ordered Cs1.5K0.5OsO4 (space group P-3m1) by DFT-r2SCAN => energy above hull 20 meV/atom, cohesive energy 4.52 eV/atom, density 5.20 g/cm³, formation energy with spin-orbit coupling -1.532 eV/atom
TlCuSe2 (space group I-42d) by DFT-r2SCAN => interband ε2 (0.5 eV) 8.8, interband ε2 (0.75 eV) 12, interband ε2 (1 eV) 21, interband ε2 (1.25 eV) 17, interband ε2 (1.5 eV) 12, interband ε2 (2 eV) 8.1
NdAgP4O12 (space group P2_1/c) by DFT-r2SCAN => electrons per atom (filled shells, O 2p) 4.9, band centre from the valence band top (filled shells, O 2p) -3.83 eV
V2Ru5Rh (space group I4/mmm) by DFT-r2SCAN => formation energy -0.15 eV per atom
AgSbSe (space group Pnma) by DFT-HSE06 => calculated least direct gap 0.63 eV, calculated band gap with spin-orbit coupling 0.48 eV, calculated least direct gap with spin-orbit coupling 0.48 eV
ordered Hf0.5Zr0.5Si2 (space group Amm2) by DFT-r2SCAN => mean Bader basin volume (Hf) 13.5 Å³, mean Bader basin volume (Zr) 13.7 Å³, mean Bader basin volume (Si) 17.9 Å³
C8H11N3O4 (space group P21) by r2SCAN+rVV10 => energy above hull 138 meV/atom, cohesive energy 4.80 eV/atom, density 1.61 g/cm³
KOsH2Cl8 (space group P-1) by DFT-HSE06 => calculated band gap 2.32 eV
Sc2TiIn3 (space group Cmmm) by DFT-r2SCAN => electrons per atom (filled shells, Sc 3d) 1.9, band centre from the Fermi level (filled shells, Sc 3d) -1.46 eV, electrons per atom (filled shells, Ti 3d) 2.9, band centre from the Fermi level (filled shells, Ti 3d) -1.43 eV, electrons per atom (filled shells, In 5s) 1.1, band centre from the Fermi level (filled shells, In 5s) -6.04 eV
Ni3As2 (space group C2/m) by DFT-r2SCAN => nearest neighbours (Ni–As) 2.30 Å
La3AmO7 (space group Cmcm) by DFT-r2SCAN => magnetic moment 0.36 μB per atom
La10C4I15 (space group P-1) by r2SCAN+rVV10 => nearest neighbours (C–C) 1.40 Å, nearest neighbours (La–C) 2.36 Å, nearest neighbours (La–I) 3.16 Å
potassium tetraperoxotantalate (K3Ta(O2)4) (space group I-42m) by DFT-r2SCAN => gap slope with pressure 55.6 meV/GPa, calculated gap slope with log volume -2.04 eV, calculated least direct gap slope with log volume -2.36 eV, hydrostatic bulk modulus 36.7 GPa
LiPbNpCl6 (space group P-31c) by r2SCAN+rVV10 shifted to the HSE06 gap => refractive index at 589 nm (across c) 1.88, refractive index at 589 nm (along c) 1.85
Ag3Au12Al (space group P4/mmm) by DFT-r2SCAN => colour CIELAB (L*) 88, colour CIELAB (a*) 9, colour CIELAB (b*) 24, colour CIELAB (C*) 26
VCl3·6H2O (space group P2_1/c) by r2SCAN+U+rVV10 => site moments (V) 1.55 μB
Cs3Pb2I2Br5 (space group I4/mmm) by r2SCAN+rVV10 => calculated band gap 2.25 eV
ordered BaGa1.5Al0.5 (space group Fmmm) by DFT-r2SCAN => wavelength (dip in reflectance) 610 nm, reflectance (dip in reflectance) 23 %
BaPd2GeSb (space group P4/nmm) by DFT-r2SCAN => interband ε2 (3 eV) 5.0, interband ε2 (5 eV) 6.5
KNa2InF6 (space group R3) by r2SCAN shifted to the HSE06 gap => onset of direct absorption at 1 per μm 7.63 eV, calculated onset above band gap 0.17 eV, onset of direct absorption at 10 per μm 8.10 eV, direct absorption at 589 nm 0.00 per μm, efficiency of an ideal solar cell 0.5 μm thick by direct absorption 0.0 %
PdRu2O6 (space group P321) by DFT-r2SCAN => formation energy -0.93 eV per atom
Ni5CuAl4 (space group P4/mmm) by DFT-r2SCAN => plasma frequency 5.71 eV, rms Fermi velocity 5.98 ×10⁵ m/s, resistivity times mean free path 9.45 ×10⁻¹⁶ Ω m², lowest plasma frequency 4.64 eV, highest plasma frequency 6.18 eV, resistivity times mean free path along best axis 7.97 ×10⁻¹⁶ Ω m²
LaFe2Ga2B (space group P4/mmm) by DFT-r2SCAN => colour CIELAB (L*) 75, colour CIELAB (a*) 0.00, colour CIELAB (b*) 4, colour CIELAB (C*) 4
LaScAl4 (space group R-3m) by DFT-r2SCAN => elastic constant (C11) 147 GPa, elastic constant (C12) 44.3 GPa, elastic constant (C13) 51.1 GPa, elastic constant (C33) 119 GPa, elastic constant (C44) 66.1 GPa, elastic constant (C14) 5.1 GPa